Relaxed structures from a DFT study of Si substituting for Ru at the coincidence interface of RuAl(110) with Si-terminated 3C-SiC(111)

They can include metastable forms and reference structures, such as a clean host or a free molecule. Learned potentials proposed many of the starting structures, and made any amorphous part.

A slab (Al78C80Ru77Si81, net moment 8.3 μB), relaxed in r2SCAN with the first 66 atoms held:
316
Lattice="-8.9482 8.4365 0 -5.9655 -12.6547 0 0 0 33.66" pbc="T T F"
Si -3.815 -3.89 14.043
Si -0.074 -0.059 14.044
Si -10.504 2.497 14.022
Si -5.266 -9.76 14.102
Si -7.515 -7.658 14.121
Si -4.512 -6.818 14.068
Si -9.772 -5.571 14.098
Si -6.78 -4.674 14.054
Si -11.979 -3.455 14.092
Si -9.026 -2.583 14.074
Si -6.049 -1.75 14.074
Si -3.044 -0.958 14.117
Si -11.249 -0.465 14.066
Si -8.294 0.38 14.081
Si -5.274 1.254 14.079
Si -2.323 2.077 14.072
Si -7.533 3.328 14.097
Si -4.564 4.195 14.066
Si -9.776 5.386 14.07
Si -6.815 6.277 14.053
C -4.012 -8.504 14.644
C -8.513 -4.281 14.636
C -10.742 -2.168 14.622
C -6.299 4.602 14.642
C -7.003 -9.369 14.675
C -9.242 -7.257 14.709
C -3.278 -5.556 14.661
C -11.516 -5.171 14.701
C -5.529 -3.414 14.696
C -2.553 -2.675 14.686
C -7.768 -1.312 14.749
C -4.812 -0.457 14.726
C -10.011 0.809 14.672
C -7.011 1.589 14.706
C -4.04 2.533 14.726
C -9.258 3.713 14.658
C -8.579 6.693 14.696
C -6.235 -6.356 14.803
C -13.73 -3.068 14.751
C -1.851 0.372 14.762
Ru -6.372 -0.106 16.366
Ru -6.388 -4.475 16.504
Ru -9.369 -4.341 16.546
Ru -3.488 -0.151 16.487
Ru -0.463 -0.214 16.475
Ru -9.481 -8.559 16.567
Ru -6.478 -8.618 16.611
Ru -12.351 -4.352 16.628
Ru -3.326 -4.41 16.563
Ru -9.439 -0.077 16.608
Al -11.008 1.851 16.601
Al -7.975 -6.51 16.725
Al -10.937 -6.439 16.668
Al -4.968 -2.362 16.663
Al -13.923 -2.303 16.742
Al -2.024 -2.256 16.685
Al -10.909 -2.214 16.676
Al -7.884 -2.237 16.699
Ru -12.575 -0.149 16.739
Al -7.847 1.945 16.654
Al -4.851 2.02 16.721
Ru -6.439 4.141 16.685
Al -7.944 6.161 16.658
Al -7.885 -10.7 16.758
Al -4.991 -6.472 16.762
Ru -9.382 3.953 16.754
Si -11.532 -5.09 5.057
Si -5.329 -9.717 6.5
Si -7.557 -7.612 6.51
Si -4.59 -6.771 6.51
Si -6.811 -4.669 6.513
Si -3.834 -3.815 6.5
Si -9.044 -2.541 6.511
Si -6.066 -1.705 6.507
Si -3.092 -0.864 6.51
Si -11.294 -0.438 6.505
Si -0.121 -0.02 6.509
Si -8.305 0.399 6.503
Si -5.322 1.24 6.511
Si -2.341 2.081 6.511
Si -10.545 2.505 6.499
Si -7.571 3.341 6.502
Si -4.575 4.186 6.516
Si -9.806 5.454 6.504
Si -9.802 -5.503 6.61
Si -12.038 -3.392 6.6
Si -6.819 6.303 6.604
C -7.06 -9.307 7.122
C -4.078 -8.466 7.12
C -9.301 -7.199 7.123
C -6.319 -6.358 7.136
C -3.332 -5.514 7.106
C -8.555 -4.242 7.122
C -5.569 -3.404 7.118
C -13.774 -2.984 7.112
C -2.582 -2.557 7.12
C -10.783 -2.14 7.118
C -7.799 -1.292 7.127
C -4.82 -0.449 7.132
C -1.84 0.391 7.134
C -10.04 0.811 7.117
C -7.055 1.658 7.122
C -4.071 2.502 7.131
C -9.296 3.766 7.118
C -6.31 4.609 7.114
C -8.55 6.723 7.117
C -11.537 -5.088 7.253
Si -7.051 -9.31 9.028
Si -4.071 -8.472 9.025
Si -9.29 -7.206 9.047
Si -6.307 -6.366 9.037
Si -3.326 -5.522 9.01
Si -8.541 -4.25 9.047
Si -5.558 -3.41 9.021
Si -13.769 -2.982 9.036
Si -2.582 -2.568 9.022
Si -10.778 -2.14 9.041
Si -7.793 -1.296 9.03
Si -4.815 -0.454 9.032
Si -1.836 0.388 9.035
Si -10.036 0.809 9.02
Si -7.052 1.652 9.025
Si -4.066 2.497 9.036
Si -9.294 3.756 9.02
Si -6.31 4.6 9.036
Si -8.552 6.711 9.041
Si -11.531 -5.092 9.126
C -6.551 -11.005 9.646
C -5.057 -5.105 9.636
C -2.078 -4.262 9.633
C -7.289 -2.992 9.647
C -4.312 -2.147 9.648
C -12.513 -1.732 9.644
C -9.527 -0.885 9.638
C -11.771 1.223 9.633
C -8.784 2.065 9.639
C -5.801 2.912 9.643
C -8.043 5.015 9.645
C -8.78 -8.895 9.655
C -5.802 -8.06 9.656
C -11.027 -6.793 9.665
C -8.043 -5.946 9.659
C -13.275 -4.677 9.662
C -10.272 -3.831 9.676
C -1.336 -1.307 9.652
C -6.545 -0.037 9.654
C -3.564 0.802 9.66
Si -5.049 -5.113 11.532
Si -2.075 -4.269 11.531
Si -7.284 -2.996 11.55
Si -4.31 -2.156 11.549
Si -9.524 -0.884 11.542
Si -11.764 1.211 11.533
Si -8.777 2.057 11.54
Si -5.797 2.915 11.547
Si -6.544 -11.002 11.551
Si -8.777 -8.891 11.566
Si -5.79 -8.068 11.564
Si -11.027 -6.798 11.566
Si -8.033 -5.955 11.565
Si -13.268 -4.681 11.56
Si -10.268 -3.838 11.583
Si -12.502 -1.735 11.555
Si -1.335 -1.32 11.557
Si -6.544 -0.034 11.557
Si -3.561 0.801 11.563
Si -8.044 5.002 11.551
C -3.81 -3.85 12.144
C -11.251 -0.473 12.144
C -10.515 2.471 12.133
C -5.283 -9.77 12.176
C -7.514 -7.635 12.195
C -4.548 -6.799 12.162
C -9.773 -5.543 12.185
C -6.776 -4.696 12.158
C -12.014 -3.435 12.176
C -9.005 -2.573 12.169
C -6.039 -1.73 12.173
C -3.068 -0.898 12.197
C -0.096 -0.044 12.163
C -8.275 0.367 12.166
C -5.286 1.229 12.176
C -2.311 2.06 12.174
C -7.527 3.307 12.168
C -4.548 4.173 12.157
C -9.775 5.424 12.158
C -6.809 6.278 12.156
Ru -6.447 -10.723 18.744
Al -7.959 -8.584 18.705
Ru -12.399 -6.478 18.741
Ru -3.458 -6.51 18.739
Ru -9.442 -6.444 18.729
Al -13.894 -4.378 18.744
Al -7.915 -4.359 18.677
Al -4.935 -4.38 18.676
Ru -9.409 -2.261 18.697
Ru -6.423 -2.257 18.671
Ru -12.409 -2.236 18.725
Ru -3.475 -2.239 18.696
Al -10.872 -0.157 18.746
Al -4.964 -0.154 18.697
Al -1.942 -0.174 18.728
Al -7.912 -0.147 18.704
Ru -3.438 1.927 18.742
Ru -9.437 1.998 18.669
Ru -6.419 1.954 18.695
Ru -9.421 6.147 18.678
Al -5.02 -8.595 18.827
Ru -6.463 -6.478 18.764
Al -10.941 -4.346 18.761
Al -10.986 4.076 18.791
Al -7.885 4.071 18.832
Al -4.902 4.068 18.75
Ru -9.411 -8.588 20.843
Al -7.949 -6.468 20.848
Ru -9.417 -4.358 20.836
Ru -6.438 -4.361 20.809
Ru -3.487 -4.37 20.839
Al -13.896 -2.261 20.849
Al -10.909 -2.255 20.833
Al -7.922 -2.252 20.815
Al -4.96 -2.252 20.82
Al -1.971 -2.267 20.815
Ru -3.459 -0.16 20.831
Ru -0.47 -0.167 20.837
Ru -9.411 -0.14 20.823
Ru -6.441 -0.145 20.817
Al -10.908 1.961 20.832
Al -7.933 1.965 20.818
Al -4.949 1.954 20.842
Al -7.922 6.166 20.841
Al -7.929 -10.716 20.857
Ru -6.474 -8.595 20.866
Al -10.921 -6.474 20.856
Al -4.95 -6.488 20.852
Ru -12.411 -4.371 20.855
Ru -12.399 -0.152 20.86
Ru -9.431 4.067 20.852
Ru -6.417 4.062 20.861
Al -4.954 -8.591 22.948
Al -7.924 -4.366 22.937
Al -4.962 -4.372 22.943
Ru -9.419 -2.257 22.947
Ru -6.441 -2.257 22.948
Ru -3.465 -2.264 22.94
Al -10.904 -0.15 22.942
Al -1.971 -0.153 22.941
Al -7.93 -0.148 22.936
Al -4.952 -0.15 22.935
Al -10.924 4.063 22.941
Ru -9.432 6.171 22.94
Ru -6.436 -10.703 22.959
Al -7.939 -8.593 22.968
Ru -12.406 -6.478 22.992
Ru -9.421 -6.475 22.954
Ru -6.443 -6.48 22.953
Ru -3.458 -6.48 22.958
Al -13.894 -4.378 22.962
Al -10.913 -4.372 22.956
Ru -12.401 -2.259 22.957
Ru -9.42 1.959 22.951
Ru -6.443 1.955 22.952
Ru -3.463 1.956 22.953
Al -7.924 4.071 22.954
Al -4.948 4.073 22.966
Ru -9.424 -8.582 25.048
Ru -6.44 -8.589 25.049
Al -7.927 -6.475 25.049
Ru -9.414 -4.368 25.037
Ru -6.437 -4.366 25.039
Ru -3.463 -4.371 25.035
Al -1.976 -2.263 25.037
Ru -12.409 -0.153 25.035
Ru -9.421 -0.152 25.042
Ru -3.461 -0.153 25.038
Ru -0.482 -0.158 25.037
Ru -6.437 -0.149 25.031
Ru -9.429 4.068 25.037
Al -7.935 -10.696 25.056
Al -10.895 -6.475 25.059
Al -4.956 -6.48 25.062
Ru -12.403 -4.374 25.102
Al -13.909 -2.259 25.063
Al -10.9 -2.255 25.064
Al -7.926 -2.257 25.06
Al -4.947 -2.26 25.056
Al -10.917 1.955 25.06
Al -7.94 1.954 25.061
Al -4.94 1.956 25.058
Ru -6.444 4.076 25.104
Al -7.956 6.176 25.05
Al -7.93 -8.597 27.129
Al -4.952 -8.591 27.128
Ru -9.389 -6.468 27.133
Al -4.948 -4.37 27.121
Al -13.962 -4.335 27.112
Al -10.844 -4.312 27.115
Al -7.917 -4.334 27.124
Ru -12.415 -2.283 27.145
Ru -3.446 -2.262 27.147
Al -10.936 -0.166 27.128
Al -7.907 -0.141 27.127
Al -4.946 -0.148 27.122
Al -1.973 -0.137 27.12
Ru -6.433 1.976 27.144
Al -10.93 4.03 27.117
Al -8.004 4.01 27.113
Al -4.891 4.035 27.118
Ru -9.465 6.169 27.123
Ru -6.454 -10.683 27.162
Ru -6.451 -6.474 27.156
Ru -3.474 -6.49 27.153
Ru -6.421 -2.252 27.155
Ru -9.4 -2.228 27.161
Ru -9.444 1.925 27.156
Ru -3.447 1.948 27.161

A slab (Al78C80Ru77Si81, net moment 18.2 μB), relaxed in r2SCAN with the first 66 atoms held:
316
Lattice="-8.9482 8.4365 0 -5.9655 -12.6547 0 0 0 33.66" pbc="T T F"
Si -3.815 -3.89 14.043
Si -0.074 -0.059 14.044
Si -10.504 2.497 14.022
Si -5.266 -9.76 14.102
Si -7.515 -7.658 14.121
Si -4.512 -6.818 14.068
Si -9.772 -5.571 14.098
Si -6.78 -4.674 14.054
Si -11.979 -3.455 14.092
Si -9.026 -2.583 14.074
Si -6.049 -1.75 14.074
Si -3.044 -0.958 14.117
Si -11.249 -0.465 14.066
Si -8.294 0.38 14.081
Si -5.274 1.254 14.079
Si -2.323 2.077 14.072
Si -7.533 3.328 14.097
Si -4.564 4.195 14.066
Si -9.776 5.386 14.07
Si -6.815 6.277 14.053
C -4.012 -8.504 14.644
C -8.513 -4.281 14.636
C -10.742 -2.168 14.622
C -6.299 4.602 14.642
C -7.003 -9.369 14.675
C -9.242 -7.257 14.709
C -3.278 -5.556 14.661
C -11.516 -5.171 14.701
C -5.529 -3.414 14.696
C -2.553 -2.675 14.686
C -7.768 -1.312 14.749
C -4.812 -0.457 14.726
C -10.011 0.809 14.672
C -7.011 1.589 14.706
C -4.04 2.533 14.726
C -9.258 3.713 14.658
C -8.579 6.693 14.696
C -6.235 -6.356 14.803
C -13.73 -3.068 14.751
C -1.851 0.372 14.762
Ru -6.372 -0.106 16.366
Ru -6.388 -4.475 16.504
Ru -9.369 -4.341 16.546
Ru -3.488 -0.151 16.487
Ru -0.463 -0.214 16.475
Ru -9.481 -8.559 16.567
Ru -6.478 -8.618 16.611
Ru -12.351 -4.352 16.628
Ru -3.326 -4.41 16.563
Ru -9.439 -0.077 16.608
Al -11.008 1.851 16.601
Al -7.975 -6.51 16.725
Al -10.937 -6.439 16.668
Al -4.968 -2.362 16.663
Al -13.923 -2.303 16.742
Al -2.024 -2.256 16.685
Al -10.909 -2.214 16.676
Al -7.884 -2.237 16.699
Ru -12.575 -0.149 16.739
Al -7.847 1.945 16.654
Al -4.851 2.02 16.721
Ru -6.439 4.141 16.685
Al -7.944 6.161 16.658
Al -7.885 -10.7 16.758
Al -4.991 -6.472 16.762
Ru -9.382 3.953 16.754
Si -11.531 -5.092 5.056
Si -5.33 -9.713 6.502
Si -7.554 -7.616 6.507
Si -4.581 -6.772 6.507
Si -6.806 -4.666 6.509
Si -3.834 -3.819 6.503
Si -9.043 -2.542 6.509
Si -6.066 -1.707 6.507
Si -3.091 -0.866 6.509
Si -11.295 -0.436 6.503
Si -0.121 -0.02 6.507
Si -8.305 0.399 6.505
Si -5.321 1.242 6.511
Si -2.343 2.086 6.512
Si -10.548 2.505 6.499
Si -7.57 3.343 6.501
Si -4.575 4.181 6.512
Si -9.809 5.451 6.501
Si -9.801 -5.506 6.609
Si -12.038 -3.392 6.599
Si -6.819 6.303 6.603
C -7.059 -9.309 7.127
C -4.078 -8.467 7.124
C -9.3 -7.202 7.121
C -6.315 -6.358 7.131
C -3.331 -5.514 7.115
C -8.552 -4.244 7.12
C -5.567 -3.402 7.124
C -13.773 -2.984 7.111
C -2.584 -2.559 7.123
C -10.782 -2.14 7.116
C -7.799 -1.292 7.127
C -4.819 -0.449 7.13
C -1.84 0.393 7.132
C -10.041 0.811 7.117
C -7.055 1.659 7.122
C -4.072 2.5 7.136
C -9.296 3.765 7.119
C -6.31 4.609 7.115
C -8.552 6.722 7.114
C -11.536 -5.088 7.251
Si -7.051 -9.311 9.032
Si -4.071 -8.472 9.028
Si -9.289 -7.206 9.045
Si -6.305 -6.366 9.034
Si -3.326 -5.521 9.016
Si -8.54 -4.251 9.046
Si -5.557 -3.41 9.025
Si -13.769 -2.982 9.035
Si -2.583 -2.568 9.024
Si -10.778 -2.14 9.039
Si -7.793 -1.296 9.029
Si -4.815 -0.454 9.031
Si -1.836 0.389 9.034
Si -10.036 0.808 9.02
Si -7.052 1.652 9.024
Si -4.066 2.497 9.039
Si -9.294 3.755 9.021
Si -6.31 4.601 9.037
Si -8.553 6.71 9.04
Si -11.53 -5.093 9.124
C -6.551 -11.006 9.647
C -5.057 -5.105 9.638
C -2.077 -4.261 9.635
C -7.289 -2.992 9.647
C -4.312 -2.146 9.649
C -12.513 -1.733 9.645
C -9.527 -0.885 9.638
C -11.771 1.223 9.635
C -8.785 2.065 9.639
C -5.802 2.912 9.644
C -8.044 5.015 9.644
C -8.781 -8.895 9.657
C -5.802 -8.059 9.656
C -11.026 -6.793 9.664
C -8.042 -5.947 9.656
C -13.276 -4.677 9.66
C -10.272 -3.831 9.675
C -1.336 -1.307 9.651
C -6.545 -0.037 9.653
C -3.564 0.802 9.66
Si -5.049 -5.113 11.533
Si -2.075 -4.269 11.533
Si -4.31 -2.156 11.55
Si -9.524 -0.885 11.542
Si -11.763 1.211 11.534
Si -8.777 2.057 11.54
Si -5.798 2.915 11.547
Si -6.544 -11.002 11.551
Si -8.777 -8.891 11.566
Si -5.79 -8.067 11.564
Si -11.027 -6.798 11.565
Si -8.033 -5.955 11.564
Si -13.268 -4.681 11.559
Si -10.268 -3.837 11.582
Si -7.285 -2.996 11.55
Si -12.502 -1.735 11.555
Si -1.334 -1.319 11.557
Si -6.544 -0.034 11.557
Si -3.561 0.801 11.563
Si -8.044 5.002 11.55
C -3.81 -3.849 12.144
C -11.251 -0.474 12.144
C -10.515 2.471 12.134
C -5.283 -9.77 12.175
C -7.514 -7.635 12.195
C -4.548 -6.798 12.163
C -9.773 -5.543 12.184
C -6.777 -4.696 12.158
C -12.014 -3.436 12.175
C -9.006 -2.573 12.169
C -6.039 -1.73 12.173
C -3.068 -0.898 12.198
C -0.096 -0.044 12.163
C -8.276 0.367 12.166
C -5.286 1.229 12.176
C -2.311 2.06 12.174
C -7.527 3.308 12.168
C -4.549 4.174 12.158
C -9.775 5.424 12.158
C -6.809 6.278 12.156
Ru -6.447 -10.723 18.744
Al -7.958 -8.584 18.705
Ru -12.399 -6.478 18.741
Ru -3.458 -6.51 18.739
Ru -9.442 -6.444 18.729
Al -13.894 -4.378 18.744
Al -7.915 -4.359 18.677
Al -4.935 -4.379 18.676
Ru -9.409 -2.261 18.697
Ru -6.423 -2.256 18.671
Ru -12.409 -2.236 18.725
Ru -3.475 -2.239 18.696
Al -10.872 -0.157 18.746
Al -4.964 -0.154 18.696
Al -1.942 -0.174 18.728
Al -7.912 -0.147 18.703
Ru -3.438 1.927 18.742
Ru -9.437 1.998 18.669
Ru -6.419 1.954 18.695
Ru -9.421 6.147 18.678
Al -5.02 -8.595 18.826
Ru -6.463 -6.478 18.764
Al -10.941 -4.346 18.761
Al -10.986 4.077 18.791
Al -7.885 4.072 18.832
Al -4.902 4.069 18.75
Ru -9.411 -8.588 20.843
Al -7.949 -6.468 20.848
Ru -9.417 -4.358 20.836
Ru -6.438 -4.361 20.809
Ru -3.486 -4.37 20.839
Al -13.896 -2.261 20.849
Al -10.909 -2.255 20.833
Al -7.922 -2.252 20.815
Al -4.96 -2.252 20.82
Al -1.971 -2.267 20.815
Ru -3.459 -0.16 20.831
Ru -0.47 -0.167 20.837
Ru -9.411 -0.14 20.823
Ru -6.441 -0.145 20.817
Al -10.908 1.961 20.832
Al -7.933 1.965 20.817
Al -4.949 1.954 20.842
Al -7.921 6.166 20.841
Al -7.929 -10.716 20.857
Ru -6.474 -8.595 20.866
Al -10.921 -6.473 20.856
Al -4.95 -6.488 20.852
Ru -12.411 -4.371 20.855
Ru -12.399 -0.151 20.86
Ru -9.431 4.067 20.851
Ru -6.417 4.062 20.861
Al -4.954 -8.591 22.948
Al -7.924 -4.367 22.937
Al -4.962 -4.372 22.943
Ru -9.419 -2.257 22.948
Ru -6.441 -2.257 22.948
Ru -3.465 -2.264 22.94
Al -10.904 -0.15 22.942
Al -4.952 -0.15 22.935
Al -1.971 -0.153 22.941
Al -7.93 -0.148 22.935
Al -10.924 4.063 22.941
Ru -9.432 6.171 22.94
Ru -6.436 -10.703 22.959
Al -7.94 -8.593 22.968
Ru -12.406 -6.478 22.992
Ru -9.421 -6.475 22.953
Ru -6.443 -6.48 22.953
Ru -3.458 -6.48 22.958
Al -13.894 -4.378 22.962
Al -10.913 -4.372 22.956
Ru -12.401 -2.259 22.957
Ru -9.42 1.959 22.951
Ru -6.443 1.954 22.952
Ru -3.463 1.956 22.953
Al -7.924 4.071 22.954
Al -4.948 4.072 22.966
Ru -9.424 -8.582 25.047
Ru -6.44 -8.589 25.048
Al -7.927 -6.476 25.049
Ru -9.415 -4.369 25.037
Ru -6.437 -4.367 25.038
Ru -3.463 -4.372 25.034
Al -1.976 -2.264 25.037
Ru -12.409 -0.153 25.035
Ru -9.421 -0.152 25.042
Ru -6.436 -0.15 25.031
Ru -3.461 -0.153 25.037
Ru -0.481 -0.158 25.037
Ru -9.429 4.068 25.036
Al -7.935 -10.697 25.056
Al -10.895 -6.475 25.059
Al -4.956 -6.48 25.062
Ru -12.403 -4.375 25.102
Al -13.909 -2.259 25.063
Al -10.9 -2.255 25.064
Al -7.926 -2.257 25.06
Al -4.947 -2.261 25.056
Al -10.917 1.955 25.06
Al -7.94 1.953 25.062
Al -4.94 1.956 25.058
Ru -6.444 4.076 25.104
Al -7.956 6.175 25.05
Al -7.93 -8.598 27.129
Al -4.952 -8.591 27.127
Ru -9.389 -6.469 27.133
Al -4.948 -4.371 27.121
Al -13.962 -4.335 27.112
Al -10.844 -4.312 27.115
Al -7.917 -4.334 27.123
Ru -12.415 -2.283 27.146
Ru -3.446 -2.263 27.147
Al -10.936 -0.166 27.128
Al -7.907 -0.141 27.127
Al -4.946 -0.149 27.122
Al -1.972 -0.137 27.12
Ru -6.432 1.975 27.144
Al -10.93 4.03 27.117
Al -8.004 4.009 27.113
Al -4.891 4.034 27.117
Ru -9.464 6.169 27.123
Ru -6.454 -10.684 27.162
Ru -6.452 -6.474 27.156
Ru -3.474 -6.49 27.153
Ru -6.421 -2.252 27.155
Ru -9.399 -2.229 27.161
Ru -9.444 1.924 27.156
Ru -3.448 1.947 27.161
